Formula & Symmetry & System & Method & Result \\
\hline
Zr3GaN2 & P6_3/mmc, No. 194 & Zn substitutional on Ga (Zn_Ga), 1/6 substitution & r²SCAN & substitution energy 0.97 eV \\
MgHfZrAg(110) surface & P4mm, No. 99 & 8.9 Å thick & GGA-PBEsol & calculated band gap 0.00 eV \\
Mg2Pt9Ag & P4/mmm, No. 123 & In substitutional on Mg (In_Mg), 1/8 substitution & HSE & density of states within about 0.4 eV of the Fermi level 0.623 states/eV per atom \\
NiAu4Ag & P4/mmm, No. 123 & - & r²SCAN & lattice constant a 2.900 Å; lattice constant c 11.64 Å; density 16.20 g/cm³; mean distance to the nearest neighbour 2.768 Å; mean distance from Au to its 12 nearest neighbours 2.869 Å \\